Crystal	Symmetry	System	Functional	Remark	Result
amorphous 1:2:1 indium-gallium-zinc oxide	-	O atom (bonded to 1 In and 3 Ga; to 1 In and 2 Ga without the defect; 2.59 Å from the defect) at an O vacancy with one H 3.9 Å away (charge -1; as H on metal; the missing O was bonded to 1 In and 2 Ga; the metals nearest to the vacant site are In at 1.4 Å, Ga at 1.7 Å, Zn at 2.2 Å, Ga at 2.8 Å and Zn at 3.6 Å)	r2SCAN	not checked against measurements; a learned potential made the glass; metals trap two of the electrons, and in HSE06 such forms are almost never as stable as charge +1; without the cell's charged background, about 0.2 eV higher per unit of positive charge; with the core hole its sign may differ	initial-state O 1s core-level binding energy shift relative to the O average in the defect-free film -0.26 eV; initial-state ΔBE(O 1s) vs. the same atom without the defect 0.22 eV
non-crystalline SiO2 bearing 4.1 fluorine atoms per nm²	-	etch step (*O)3SiF + HF(g) + H2O(g) → (*O)2SiF2 + *OH + H2O(g) (HF breaking the Si-O back bond, with H2O as the proton's relay), at the silicon atom that originally has one 1.56 Å Si-F bond and 1.61, 1.62 and 1.64 Å Si-O bonds, losing the 1.64 Å bond, 1.45 nm² per cell	transition-state theory on r2SCAN+rVV10	this method missed its lab check on barriers; one patch of a glass that a learned potential made; one site of one small amorphous model; the surface is metastable, as it has a lower form	log10 k (k in s⁻¹, reaction from the adsorbed state, 25 °C) -3.4; log10 k (k in s⁻¹, reaction from the adsorbed state, 250 °C) 2.9; log10 k (k in s⁻¹, reaction from the adsorbed state, 600 °C) 6.2
a shorted capacitor of polar (Pca21) Hf0.5Zr0.5O2 (001) between Si-ended CoSi2(001) electrodes	-	8 cation planes thick, ordered alloy, fluorite-type CoSi2 strained to fit the film, abrupt single-domain model, polarization counted from cubic fluorite, with 1/2 N added for each outermost cation at its top interface, polarized toward the top interface	RPBE on r2SCAN+rVV10 geometries	not checked against measurements; the electrode is strained by up to 5.1%; includes any change in the interface's reconstruction	uncorrected N incorporation energy at the stoichiometric interface, referenced to N2 at 0 K -0.31 eV per N added
ferroelectric orthorhombic HfO2	-	nitrogen on the oxygen site next to fluorine on the oxygen site (N_O–F_O), charge -1, spin 1/2, on the O site with 3 Hf at a mean 2.10 Å and the O site with 4 Hf at a mean 2.18 Å, about C1 symmetry, nucleus: N with 4 Hf at 2.09 to 2.20 Å, part of the defect, 4.64 Å from the atom with the most spin	DD-PBE0 on HSE06 geometries	this charge is never the stable one; the electron may be partly the host's own	isotropic ¹⁴N hfcc -0.02 MHz; axial part b of the ¹⁴N hyperfine interaction (A∥ = a_iso + 2b) 0.03 MHz; ¹⁴N nuclear quadrupole coupling constant 0.67 MHz; local spin population from Voronoi analysis 0.000 electrons
the reaction CH3CHCHC* → CH2CHCHC* + H* on Al/Cu-terminated θ-CuAl2(101)	-	-	r2SCAN+rVV10//rev-vdW-DF2	the same calculation in rev-vdW-DF2 missed its lab check	intrinsic activation energy of the surface step, from the adsorbed reactant 1.25 eV
wurtzite CdSe (P63mc) with Cl on 1.39% of the Se sites (2.4×10²⁰ cm⁻³)	-	periodic array of neutral dopants, at the undoped r2SCAN+rVV10 lattice, no spin-orbit coupling	LAK on r2SCAN geometries	the same calculation in HSE06 missed its lab check	EF − EV 2.178 eV; shift of the absorption edge to higher energy 0.799 eV; optical (conductivity) effective mass of electrons 0.272 m0; unscreened Drude plasma energy 1.11 eV
supported Re_6 cluster on bare θ-TaN(0001), Ta-terminated	-	no reaction with the surface	PBEsol	the same calculation in r2SCAN+rVV10 missed its lab check; a larger cell may hold a lower, longer shape	ΔE(upright or heaped − flat-lying) 1.38 eV
4H-SiC	-	carbon self-interstitial next to titanium on the silicon site (C_i–Ti_Si), 4H, Q = +2, Si–C bonds of 1.88–1.89 Å (4 bonds) at the Si site and 1.89 Å (4 bonds) at the C site	r2SCAN	such values missed their lab check; the frozen core may make Si's shifts 10 to 20% too large	Si 2p initial-state CLS (binding-energy scale, perfect-crystal reference) of one atom at a distance of 2.8 Å from the defect centre 1.21 eV; Si 2p initial-state CLS (binding-energy scale, perfect-crystal reference) of one atom at a distance of 2.9 Å from the defect centre 0.62 eV; initial-state Si 2p core-level binding-energy shift relative to the perfect crystal, averaged over 2 atoms 3.2 Å from the defect center 1.09 eV; initial-state Si 2p core-level binding-energy shift relative to the perfect crystal, averaged over 2 atoms 3.3 Å from the defect center 0.84 eV; Si 2p initial-state CLS (binding-energy scale, perfect-crystal reference) of one atom at a distance of 3.6 Å from the defect centre 0.88 eV; Si 2p initial-state CLS (binding-energy scale, perfect-crystal reference) of one atom at a distance of 5.3 Å from the defect centre 1.01 eV
interstitial H in amorphous InGaZnO4 (cooled at 3 K/ps)	-	168-atom sample no. 3, Fermi level at the conduction band minimum, against ½H2	HSE06	a learned potential made the glass; the activation energy is too high, to judge by measurements	ΔEf(min) + ΔEm(long-range) for charge state +1 0.32 eV
gas-phase protolysis Rh(EtCp)(chd) + N2H4 → Rh(NH2NH)(chd) + EtCpH	-	EtCpH: 1-ethylcyclopentadiene, chd: 1,3-cyclohexadiene	transition-state theory with Eckart tunneling on ωB97M-V//ωB97X-D3(BJ)	this method missed its lab check on rates	common logarithm of the limiting high-pressure reaction probability per collision at 100 °C -28.1; common logarithm of the limiting high-pressure reaction probability per collision at 200 °C -23.2; common logarithm of the limiting high-pressure reaction probability per collision at 300 °C -20.1; common logarithm of the limiting high-pressure reaction probability per collision at 400 °C -17.9
ZrB2	P6/mmm	Au migration by the interstitial mechanism	RPBE on r2SCAN geometries	not checked against measurements	E_int − E_min, with E_int for the true interstitial and E_min for the lowest-energy form, on a host site 4.43 eV
HfZrO4	Pc	silicon on the hafnium site next to aluminum on the hafnium site (Si_Hf–Al_Hf), polar orthorhombic phase, Hf and Zr in alternate (001) planes, charge 0, spin 1/2, about C1 symmetry, nucleus: Zr with 7 O at 2.02 to 2.37 Å, 2.15 Å from the atom with the most spin	r2SCAN on HSE06 geometries	a lower, rearranged state exists; the isotropic part lacks core polarization; in a test radical the isotropic part was over 25% off the all-electron value	⁹¹Zr anisotropic hyperfine coupling constant b (A∥ = a + 2b) -0.65 MHz
hafnon (HfSiO4)	-	nitrogen on the oxygen site next to boron on the silicon site (N_O–B_Si), charge -1, spin 1/2, about Cs symmetry, nucleus: Hf with 7 O at 2.11 to 2.36 Å and 1 N at 2.24 Å, 2.24 Å from the atom with the most spin	HSE06	the isotropic part lacks core polarization	¹⁷⁷Hf isotropic hyperfine parameter a_iso -20.6 MHz; ¹⁷⁷Hf anisotropic hyperfine parameter b (A∥ = a + 2b) -0.55 MHz
amorphous Ga-Zn oxide (Ga:Zn = 1:2)	-	O atom (neighbours Zn at 1.92 Å (which has 4 O), Zn at 1.93 Å (4 O), Zn at 2.02 Å (3 O), Zn at 2.06 Å (5 O); 3.53 Å from the defect) at an O vacancy (charge 0; the missing O was bonded to 1 Ga and 3 Zn; nearest metals Zn at 1.7 Å, Zn at 1.8 Å, Zn at 1.9 Å, Ga at 3.0 Å and Zn at 3.2 Å), 1 eV broadening, energy scale calibrated to ZnO's measured peak	r2SCAN with a full core hole	such values missed their lab check; a learned potential made the glass; includes a lasting rearrangement of the glass	photon energy at which the O K-edge absorption cross section first reaches 0.25 Mb 531.85 eV; O K-edge absorption centroid position in the 528–548 eV window 538.67 eV; O K-edge XANES peak energy (peak 1 of 2) 537.3 eV; O K-edge XAS peak position (peak 2 of 2) 545.8 eV
borosilicate glass (BSG) with 4 B atoms per 15 Si atoms (Si30B8O72 cell)	-	reaction B-O + H2 → B-H + H-O of one molecule with one B-O bond, one typical site, d(B–O) = 1.36 Å, ∠B–O–Si = 149°, attacked B coordination 3 O, leaving O coordination 1 B + 1 Si	r2SCAN+rVV10	this method missed its lab check on reaction energies; the glass is a bond-switching model	energy of the product minus that of the free molecule plus the empty glass 0.97 eV
amorphous 5:1:6 indium-gallium-zinc oxide	-	Zn atom (bonded to 4 O; to 5 O without the defect; 2.85 Å from the defect) at an O vacancy with one H 3.3 Å away (charge -1; as H on metal; the missing O was bonded to 2 In and 2 Zn; the metals nearest to the vacant site are In at 1.6 Å, Zn at 1.8 Å, Zn at 2.0 Å, Zn at 2.3 Å and Zn at 3.6 Å)	r2SCAN	such values missed their lab check; a learned potential made the glass; it may ionize in a larger cell; metals trap two of the electrons, and in HSE06 such forms are almost never as stable as charge +1; the sign means little, as η is near 1	⁶⁷Zn quadrupole coupling C_Q (eQV_zz/h) -13.9 MHz; quadrupolar asymmetry 0.92
SiCl2 adsorbed on Ru/Si-terminated CsCl-type RuSi(110) precovered with 14.4 Si per nm²	-	0.97 nm² cell	rev-vdW-DF2	the surface itself rearranges	shortest bond between an Si atom of the adsorbate and an Si atom of the surface 2.32 angstrom; Cl–Si bond length in the adsorbate 2.08 angstrom
gaseous Al(NCO)	-	name: (isocyanato)aluminium	binary-encounter-Bethe (BEB) theory on Hartree-Fock orbitals with an ωB97M-V threshold	this method missed its lab check	peak electron-impact total ionization cross section (TICS) 7.19 Å²
bixbyite In2O3	Ia-3	arsenic on the oxygen site (As_O), total magnetic moment 0 μB for q = +5 and 1 μB for q = +4, metastable configuration at q = +5	DD-r2SCAN	it has rearranged away from the named sites; one charge is never the lowest (negative U); an unsure charge correction; one vibration describes it poorly; from an extrapolated curve; such barriers missed their lab check, and real ones can be far lower	classical electron capture barrier at charge +5 from the configuration coordinate diagram 0.30 eV; non-radiative electron-capture barrier by Marcus theory, starting from charge state +5 0.04 eV
bare Rh(111)	-	ordered monolayer of the phosphonic acid C10H6F17O3P (R-PO(OH)2 → RPO3H* + ½ H2, R = 1H,1H,2H,2H-perfluorodecyl), 2.3 molecules per nm², 1 per cell	rev-vdW-DF2	-	number of gauche defects in the chains 0 per cell; average number of bonds anchoring the adsorbate to the surface 2 per molecule; mean d(O_mol–Rh_surf) 2.10 angstrom
bare Pd(111) following chlorine adsorption, 1.3 × 10¹⁴ cm⁻² Cl added	-	reaction 1/2 Cl2(g) → Cl(surface), lateral cell area of 0.79 nm²	r2SCAN+rVV10	this method missed its lab check; its electronic state is in doubt; r2SCAN+rVV10's magnetism here may be an artefact	coverage-averaged reaction energy, 0 → this coverage -2.13 eV
initially bare monoclinic WO3(001), after adsorbing 5.5 HCl per nm²	-	removal of one surface atom as WO2Cl2(g), 1.08 nm² cell	HSE06//r2SCAN+rVV10	not checked against measurements; an upper bound	removal energy at the easiest site found, with any ligands taken from the surface 2.67 eV
GaN	-	scandium on the gallium site next to phosphorus on the nitrogen site (Sc_Ga–P_N), N↑ − N↓ equivalent to 1 μB at q = +1 and 0 μB at q = 0	HISS + one-dimensional multiphonon theory with HSE06 coupling	the pair isn't bound at some charges; such values missed their lab check badly, and real capture can be far faster	hole-capture cross section of the 0 charge state at 300 K, direct multiphonon process 2.9e-16 cm²
β-Si3N4(0001) surface with 6.0 NH2 and 6.0 NH groups per nm²	-	etch step (*N)2(*NH)Si(NH2) + HF(g) + HF(g) → (*N)2(*NH)SiF + HF(g) + NH3(g) (HF replacing NH2, with a second HF as the proton's relay), lateral cell area of 1.50 nm²	ωB97M-V//r2SCAN+rVV10 with a CCSD(T) cluster correction	not checked against measurements; a proton is already shared or passed in the adsorbed state	coadsorption energy of the two molecules before reaction (negative = bound) -1.30 eV